Computed values

Formula & System & Theory & Remark & Result \\
\hline
clean Ir(111) surface & Br atom (bonded to Ti) of intact adsorbed TiBr4, 0.98 nm⁻² coverage & RPBE ΔSCF on r2SCAN+rVV10 geometries & not checked against measurements & Br 3d5/2 binding energy shift relative to Br bonded to Ti in gas-phase TiBr$_4$ (work function of the adsorbate-free surface added) -2.40 eV \\
bcc W Σ9 (114)[1$\bar{1}$0] symmetrical tilt grain boundary containing Ru & occupying W lattice sites, 4.69 solutes per nm² & PBEsol + SOC + Landauer transport & the same calculation in r2SCAN missed its lab check on pure metals' clean boundaries; the functionals differ widely on the added resistance; may not be converged & segregation-induced change in GB specific resistance -0.14 fΩ m²; resistance–area product (RA) 1.46 fΩ m²; mean electron reflectivity 54.0 %; Landauer G/A 0.3708 ×10¹⁵ S/m² \\
a-Ga-Zn-O (cation ratio Ga:Zn = 1:1) & O atom (bonded to 1 Ga and 2 Zn; 3.36 Å from the defect) at an O vacancy (charge 0; the missing O was bonded to 2 Ga and 1 Zn; nearest metals Zn at 1.5 Å, Ga at 1.6 Å, Ga at 2.5 Å, Zn at 3.0 Å and Ga at 3.3 Å) & LAK on r2SCAN geometries & such values missed their lab check; a learned potential made the glass & nuclear quadrupole coupling constant C_Q of ¹⁷O 5.20 MHz \\
hydroxylated monoclinic HfO2(-111), with 2.3 terminal OH, 2.3 bridging OH and 2.3 H2O per nm² & surface O atom (bonded to H and 3 Hf; donating an H bond to O; 1.5 Å below the adsorbate-free surface's top heavy atom) beside reacted acetylacetone (enol) (split into C5H7O2 (on Hf) and H (on O)), coverage 0.76 per nm² & r2SCAN on r2SCAN+rVV10 geometries & other products may be lower & Bader atomic charge q(O) in the electronic ground state -1.39 e; final-state Bader charge of O, including the core-hole charge -0.88 e \\
Br-doped cubic ZnS (F-43m) with 1.56% of the S sites substituted (4.0×10²⁰ cm⁻³) & periodic charge-neutral doping, pristine r2SCAN lattice constants, SOC not included & r²SCAN & not checked against measurements & Fermi velocity relative to that of the undoped band, corrected for supercell zone folding 0.99; unfolded spectral weight at the Fermi level 98 %; Br-projected weight of the band at E$_F$ 1.0 %; projection of the pristine host band onto the atom the dopant replaces, at the Fermi surface 0.9 % \\
threefold-coordinated Si atom bonded to two Si and one O, close to the HfO$_2$/Si(001) interface & 0.4 Å into the Si from interface 1, the upper (001) face of Si against HfO2, total charge 0, reaction: Si• + HCl → Si-Cl + H & HSE06 & one path at one site in one model; the released atom ends up bonded, not free; an end point may not be fully relaxed; the path dips below its start; the path dips below its end; the products have a lower arrangement; not checked against measurements & ΔE = E$_{final}$ − E$_{initial}$ -0.69 eV \\
bilayer Al$_2$Se$_3$ in the α-In$_2$Se$_3$ structure, fourfold sides facing inward, on the sliding path from AcBbA BcCaB to AcBbA CaAbC stacking & anion positions in capital letters, lowest atomic plane first & optB86b-vdW & not checked against measurements & cell parameter a (kept at the isolated-layer value) 3.761 Å; change in the electrostatic potential jump, upper minus lower vacuum -8.4 mV; switchable 2D sheet polarization (half the size of the change in dipole per area normal to the plane) 0.037 pC/m; monolayer C$_{11}$^2D 99.7 N/m; monolayer C$_{12}$^2D 30.5 N/m \\
H adsorbed on the Si-terminated (112) surface of tetragonal WSi$_2$ with 16.9 preadsorbed F atoms per nm² & supercell area of 1.24 nm² & rev-vdW-DF2 & the surface itself rearranges; the layer rearranges into a lower form than its reference; the layer has a lower arrangement that the search missed; may include a further rebuilding of the surface & net adsorbate charge (Bader partitioning of the electron density) -0.29 e; change in surface work function after adsorption -0.11 eV; harmonic ν$_{max}$ of the adsorbate 1886 cm^-1 \\